Simulation summary

Crystal; Symmetry; Case; Functional; Result; experimental value
K2Sb2B2O7; P-3m1, #164; gap: HSE06, wavelength: 589, thickness: 500; an independent-particle absorption spectrum (r2SCAN+rVV10, shifted to HSE06's gap); "computed absorption onset offset E_onset − E_g 0.48 eV; variation of the optical absorption onset with polarisation 0.31 eV; α(589 nm) 0.00 per μm; theoretical maximum solar cell efficiency for a film 500 nm thick 0.0 %; n(589 nm) 2.00; 589 nm birefringence 0.202"; -
LuKCs2F6; Fm-3m, #225; gap: HSE06, wavelength: 589, thickness: 500; an independent-particle absorption spectrum (r2SCAN, shifted to HSE06's gap); "computed absorption onset offset E_onset − E_g 0.28 eV; variation of the optical absorption onset with polarisation 0.00 eV"; -
LiB6C; Amm2, #38; gap: G0W0, wavelength: 1550, thickness: 500; an independent-particle absorption spectrum (r2SCAN, shifted to G0W0's gap); "computed absorption onset offset E_onset − E_g 0.98 eV; n(1550 nm) 2.58; 1550 nm birefringence 0.326"; -
delafossite AgAlO2; R-3m; gap: HSE06, wavelength: 532, thickness: 500; an independent-particle absorption spectrum (r2SCAN, shifted to HSE06's gap); "computed absorption onset offset E_onset − E_g 1.35 eV; variation of the optical absorption onset with polarisation 0.22 eV; α(532 nm) 0.00 per μm; theoretical maximum solar cell efficiency for a film 500 nm thick 0.0 %; n(532 nm) 2.34; 532 nm birefringence 0.130"; -
GeS2; P42/nmc; gap: HSE06, wavelength: 589, thickness: 500; an independent-particle absorption spectrum (r2SCAN, shifted to HSE06's gap); "computed absorption onset offset E_onset − E_g 0.39 eV; n(589 nm) 2.45; 589 nm birefringence 0.025"; GeS2 (amorphous): refractive index 2.2 (at 589 nm)
AgLiGe2Te3; Cm, #8; gap: HSE06, wavelength: 589, thickness: 500; an independent-particle absorption spectrum (r2SCAN, shifted to HSE06's gap); "computed absorption onset offset E_onset − E_g 0.10 eV; variation of the optical absorption onset with polarisation 0.47 eV; α(589 nm) 49.14 per μm; theoretical maximum solar cell efficiency for a film 500 nm thick 29.4 %; n(589 nm) 5.76; 589 nm birefringence 0.726"; -
RbSbS2; C2/c; gap: own, wavelength: 589, thickness: 500; DFT-r2SCAN; "computed absorption onset offset E_onset − E_g 0.22 eV; computed E_P at the smallest direct gap 0.00 eV; variation of the optical absorption onset with polarisation 0.48 eV; α(589 nm) 0.29 per μm; theoretical maximum solar cell efficiency for a film 500 nm thick 16.4 %; n(589 nm) 2.68"; -
AlLi2O2F; P-3m1, #164; gap: HSE06, wavelength: 589, thickness: 500; an independent-particle absorption spectrum (r2SCAN, shifted to HSE06's gap); "computed absorption onset offset E_onset − E_g 0.00 eV; n(589 nm) 1.59; 589 nm birefringence 0.018"; -
GaGeP; Pmn21, #31; gap: HSE06, wavelength: 589, thickness: 500; an independent-particle absorption spectrum (r2SCAN, shifted to HSE06's gap); "computed absorption onset offset E_onset − E_g 0.56 eV; n(589 nm) 3.91; 589 nm birefringence 0.075"; -
HgBa2As2; Pmmn, #59; gap: HSE06, wavelength: 1310, thickness: 500; an independent-particle absorption spectrum (r2SCAN, shifted to HSE06's gap); "computed absorption onset offset E_onset − E_g 0.36 eV; variation of the optical absorption onset with polarisation 0.52 eV; α(1310 nm) 0.93 per μm; theoretical maximum solar cell efficiency for a film 500 nm thick 15.6 %; n(1310 nm) 3.71; 1310 nm birefringence 1.516"; -
SbSeI; P3m1, #156; gap: own, wavelength: 589, thickness: 500; r2SCAN+D4; "computed absorption onset offset E_onset − E_g 0.07 eV; computed E_P at the smallest direct gap 2.00 eV; variation of the optical absorption onset with polarisation 0.00 eV; α(589 nm) 21.10 per μm; theoretical maximum solar cell efficiency for a film 500 nm thick 30.5 %; n(589 nm) 4.20"; -
α-NaSbS2; -; gap: HSE06, wavelength: 589, thickness: 500; an independent-particle absorption spectrum (r2SCAN+rVV10, shifted to HSE06's gap); "computed absorption onset offset E_onset − E_g 0.33 eV; n(589 nm) 3.25; 589 nm birefringence 0.487"; -
SrHI; P4/nmm, #129; gap: HSE06, wavelength: 532, thickness: 500; an independent-particle absorption spectrum (r2SCAN, shifted to HSE06's gap); "computed absorption onset offset E_onset − E_g 0.78 eV; variation of the optical absorption onset with polarisation 0.10 eV; α(532 nm) 0.00 per μm; theoretical maximum solar cell efficiency for a film 500 nm thick 0.0 %; n(532 nm) 2.04; 532 nm birefringence 0.011"; -
CdCN2; R-3m; gap: HSE06, wavelength: 589, thickness: 500; an independent-particle absorption spectrum (r2SCAN, shifted to HSE06's gap); "computed absorption onset offset E_onset − E_g 1.14 eV; variation of the optical absorption onset with polarisation 0.16 eV; α(589 nm) 0.00 per μm; theoretical maximum solar cell efficiency for a film 500 nm thick 0.0 %; n(589 nm) 2.07; 589 nm birefringence 0.733"; -
CaN6; Ccce, #68; gap: HSE06, wavelength: 546, thickness: 500; an independent-particle absorption spectrum (r2SCAN, shifted to HSE06's gap); "computed absorption onset offset E_onset − E_g 0.79 eV; variation of the optical absorption onset with polarisation 0.84 eV"; -
BiTlSe2; R-3m, #166; gap: HSE06, wavelength: 589, thickness: 500; an independent-particle absorption spectrum (r2SCAN, shifted to HSE06's gap); "computed absorption onset offset E_onset − E_g 0.51 eV; variation of the optical absorption onset with polarisation 0.15 eV; α(589 nm) 19.06 per μm; theoretical maximum solar cell efficiency for a film 500 nm thick 14.5 %"; -